Computed values

r²SCAN+rVV10 with HSE06 band edges predicts that Sn on the Te site in 2H-MoTe2 has a max. stable charge state q of 0.00 e.

LDA gives TiO2 with a rutile-type crystal structure ((101) film strained 50% of the way to the lattice of MoO2, space group P1, the ideal rutile cell's axes, single domain at 0 K and fixed strain) (remark: the same calculation in r2SCAN+rVV10 missed its lab check; its symmetry isn't settled; undoped rutile TiO2 comes out much too soft) a smallest eigenvalue of the static dielectric tensor of 166, a second-largest principal static dielectric constant of 284 and a largest principal component of the total (electronic + ionic) static dielectric tensor of 700.